Simulation summary

formula & symmetry & theory & heat of formation [eV/atom] \\
\hline
Ba$_{2}$HfZrO$_{6}$ & P4/mmm & GGA-PBEsol & -3.44 \\